{"compound": "Mg3B5C", "space_group": "P-6m2", "method": "r2SCAN", "atomic volume [Å^3/atom]": 9.1}
{"compound": "Li2CaAg4", "space_group": "I4/mmm", "method": "r2SCAN", "atomic volume [Å^3/atom]": 19.2}
{"compound": "NaLaTaVO6", "space_group": "Pc", "method": "r²SCAN+U", "atomic volume [Å^3/atom]": 12.0}
{"compound": "Cs3InV2O8", "space_group": "P-3m1", "method": "r2SCAN", "atomic volume [Å^3/atom]": 18.3}
{"compound": "Sc10O6Se9", "space_group": "C2/m", "method": "r²SCAN+rVV10", "atomic volume [Å^3/atom]": 17.8}
{"compound": "KInSb3P", "space_group": "P21/m", "method": "r2SCAN", "atomic volume [Å^3/atom]": 33.0}
{"compound": "Ba3Ag8", "space_group": "P-6m2", "method": "r2SCAN", "atomic volume [Å^3/atom]": 28.0}
{"compound": "TiRhPt6BeSi", "space_group": "Cmmm", "method": "r2SCAN", "atomic volume [Å^3/atom]": 14.3}
{"compound": "ZnAlBiTe", "space_group": "R3m", "method": "r²SCAN+rVV10", "atomic volume [Å^3/atom]": 30.0}
{"compound": "NH4Zn4RhZr3F24", "space_group": "P1", "method": "r²SCAN+rVV10", "atomic volume [Å^3/atom]": 12.9}
{"compound": "Al2GeTe", "space_group": "I-42d", "method": "r2SCAN", "atomic volume [Å^3/atom]": 26.8}
{"compound": "AlSi8C8N", "space_group": "P3m1", "method": "r²SCAN+rVV10", "atomic volume [Å^3/atom]": 10.3}